Q: What does r2SCAN+rVV10 give for BaSrPt2P2 [P-3m1]?
A: The lowest principal plasma energy is 1.12 eV, the solar absorptance α_s (flat surface) is 47 %, the negative of the ratio of the real to the imaginary part of the permittivity at 633 nm is 0.62 and the reflectivity R(λ = 633 nm) is 57 %.

Task: estimate the DFT (PBEsol) result for Nb2ReAl [#225] (wavelength: 633, thickness: 10).
Answer: lowest principal plasma energy 4.65 eV, reflectivity R(λ = 633 nm) 52 %, negative of the ratio of the real to the imaginary part of the permittivity at 633 nm 0.00, perceptual lightness L* 76, a* 3 and b* value -7